Simulation summary

According to r2SCAN, the (10-10) surface plane of hexagonal ruthenium trioxide (space group No. 182) (top layer half a layer of O, then RuO2) has an E_surf of 0.6 J/m^2. At the r2SCAN level, the (110) surface of RuB2 (space group Pmmn) (ending in B over Ru) shows an E_surf of 2.2 J/m^2. According to r2SCAN, the (001) surface plane of orthorhombic DyPd2Ga (space group No. 62) (top layer 2 Pd, then DyGa) has an E_surf of 1.4 J/m^2. According to r²SCAN+U, the (001) surface plane of monoclinic CuNiF4 (space group No. 14) (top layer F, then F and CuNi) has an E_surf of 0.6 J/m^2. According to r2SCAN, the (10-10) surface of δ-Ni2Al3 (space group P-3m1) (ending in half a plane of Al over NiAl) has an E_surf of 2.0 J/m^2. At the r2SCAN level, the (101) surface of LaNiSb2 (space group P4/nmm) (ending in Sb over NiSb) shows an E_surf of 0.7 J/m^2. According to r²SCAN+rVV10, the (001) surface plane of monoclinic Ba2GeTe2Se2 (space group No. 11) (top layer Ba, then Te) has an E_surf of 0.5 J/m^2. According to r2SCAN, the (102) surface of NdBi2O4Cl (space group P4/mmm) (ending in O over O and Bi) has an E_surf of 0.6 J/m^2. According to r²SCAN+rVV10, the (210) surface plane of luzonite-type In3GaAs4 (space group No. 215) (top layer half a layer of InGa, then As) has an E_surf of 1.0 J/m^2. At the r2SCAN level, the (10-14) surface plane of rhombohedral TiNbC2 (space group No. 166) (top layer TiNbC2, then TiNbC2) shows an E_surf of 1.6 J/m^2. According to r²SCAN+rVV10, the (0001) surface plane of hexagonal BaAgBi (space group No. 194) (top layer half a layer of Ba, then AgBi) has an E_surf of 0.8 J/m^2. According to r²SCAN+U, the (010) surface of HfVO4 (space group C2/m) (ending in HfVO4 over HfVO4) has an E_surf of 1.1 J/m^2.